At the PBEsol level, cubic Pt7Au (space group No. 225) shows a lowest zone-center optical phonon frequency (negative if imaginary) of 82.78 cm-1.